hydroxylated (101) face of α-cristobalite SiO<sub>2</sub> with 4.9 OH nm⁻² present as single silanols, band of the C-C stretch of CH bonded to two C and Ru (the lower in wavenumber of 2 such; one mode per cell) at the reacting site before the step O-Ru(C5H5)* + H2O + H2O → O-Ru(OH)* + CpH + H2O (earlier: RuCp2 binds at O-H and loses Cp as CpH), lateral cell size 1.6 nm²
functional: rev-vdW-DF2
remark: not checked against measurements
infrared intensity I<sub>⊥</sub> (per cell, field perpendicular to the surface plane): 5.1 km/mol

a-InGaZnO<sub>4</sub> surface at a coverage of 6.9 OH/nm², band of the rock of CH2 bonded to C and N (mixed with the rock of CH3 bonded to C; the lower in wavenumber of 2 such; 2 modes per cell) at the reacting site before the step O-H* + O-SiH2(NEt2)* → (O)2SiH2* + HNEt2 (earlier: SiH2(NEt2)2 binds at O-H and loses NEt2 as HNEt2), lateral cell size 1.2 nm²
functional: rev-vdW-DF2
remark: not checked against measurements; one small patch, and a learned potential made the glass
infrared intensity I<sub>⊥</sub> (per cell, field perpendicular to the surface plane): 0.7 km/mol

β-Si<sub>3</sub>N<sub>4</sub>(0001) covered with NH<sub>2</sub> (6.0 nm⁻²) and NH (6.0 nm⁻²), band of the rock of NH2 bonded to Si (mixed with the antisymmetric Si-N stretch of NH bonded to two Si; 2 modes per cell) at the reacting site before the step N-H* + SiH3(NiPr2) → N-SiH3* + HNiPr2, lateral cell size 1.5 nm²
functional: PBEsol
remark: not checked against measurements; less sure, as it couples to atoms that were held
infrared intensity I<sub>⊥</sub> (per cell, field perpendicular to the surface plane): 2.5 km/mol

otherwise H-covered Si(111), band of the bend of SiH bonded to three Si (2 modes per cell) at the reacting site after the step SiH2Cl2(g) → SiH2Cl* + Cl* (at two neighbouring top atoms (bare Si and bare Si)), 1.2 nm² cell
functional: r2SCAN+rVV10
remark: not checked against measurements; the product may have lower forms
infrared intensity I<sub>⊥</sub> (per cell, field perpendicular to the surface plane): 0.0 km/mol